DFT results

TaW$_6$Mo [Cmmm] was studied in r²SCAN, where its unit cell dimension a equals 6.360 Å, its cell parameter along the b axis equals 8.999 Å and its c-axis lattice parameter equals 4.496 Å.
Within r²SCAN, a gold atom occupying a platinum lattice site (next to 6 Al and 3 Zr) in ZrPtAl [P$\bar{6}$2c] (1 in every 12 substituted) is found to have a unit cell dimension a of 7.088 Å, a c-axis lattice parameter of 7.360 Å, a doped-site bond distance d$_{avg}$, averaged over the 9 nearest neighbours of 2.721 Å and a ΔV/V (per-atom volumes) of 0.318 %.
Within r²SCAN, a bismuth atom occupying a selenium lattice site (site 4 of 5) in CdHg$_3$ZnSe$_5$ [Imm2] (1 in every 15 substituted) is found to have a unit cell dimension a of 4.284 Å, a cell parameter along the b axis of 4.251 Å, a c-axis lattice parameter of 31.16 Å, a doped-site bond distance d$_{avg}$, averaged over the 4 nearest neighbours of 2.820 Å and a ΔV/V (per-atom volumes) of 1.635 %.
Sc2Te3 [R-3c] was studied in HSE, where its unit cell dimension a equals 7.267 Å, its c-axis lattice parameter equals 19.92 Å, its mass density equals 5.169 g/cm3, its mean nearest-neighbour (NN) spacing equals 2.908 Å and its mean interatomic distance between tellurium and its 4 nearest neighbouring atoms equals 2.920 Å. As measured, Sc2Te3 (hexagonal) has a density of 5.29 g/cm³ (298 K).